formula & symmetry & functional & remark & largest atomic moment [μB] & magnetisation [T] & lead of parallel spins over the best other order [meV per magnetic atom] \\
\hline
ZrV₃O₉ & #9 & r2SCAN+U & the magnetic order is undecided & 0.58 & 0.05 & 0.0 \\
BaMnGeS₄ & #43 & r2SCAN+rVV10 & - & 4.17 & 0.00 & -10 \\